Simulation summary

interstitial H in amorphous In-Ti oxide (In:Ti = 5:1), mean over samples by HSE06 + transition-state theory with r²SCAN prefactors (remark: a learned potential made the glass; the activation energy is too high, to judge by measurements on In-Ga-Zn oxides) => log10 of the defect's diffusivity in cm²/s (at 100 °C, Fermi level at the conduction band minimum, with trapping at charge -1) -18.4, log10 of the defect's diffusivity in cm²/s (at 200 °C, Fermi level at the conduction band minimum, with trapping at charge -1) -14.8, log10 of the defect's diffusivity in cm²/s (at 300 °C, Fermi level at the conduction band minimum, with trapping at charge -1) -12.4, log10 of the defect's diffusivity in cm²/s (at 400 °C, Fermi level at the conduction band minimum, with trapping at charge -1) -10.7
the reactant complex of the gas-phase ligand exchange Rh(C2H4)2(acac) + AlCl3 → Rh(C2H4)2Cl + Al(acac)Cl2, singlet; acac: acetylacetonate by PBE0-D3(BJ)//ωB97X-D3(BJ) (remark: not checked against measurements) => enthalpy at 298 K relative to the separated reactants -134.1 kJ/mol
β phase of the clean GaAs(001)-c(4×4) surface, reaction NH2N(CH3)2(g) → NH2* + N(CH3)2* (dissociative adsorption) at the two atoms of one dimer (bare As and bare As), site: central dimer of a block, cell area: 1.28 nm² by r²SCAN+rVV10 (remark: other bonds change too) => length of the new N-As bond in the product (shorter of two) 1.85 Å, length of the new N-As bond in the product (longer of two) 1.85 Å
parallel-stacked MgCl₂ on top of PtSe₂, halfway from AbC AbC to AbC BcA stacking, sites labeled bottom to top, uppercase for anions and lowercase for cations, strained to the same lattice parameter by optB86b-vdW (remark: not checked against measurements; sensitive to the choice of valence shells) => energy relative to AbC AbC stacking 11.42 meV per unit cell, interlayer spacing between the facing atomic planes 3.269 Å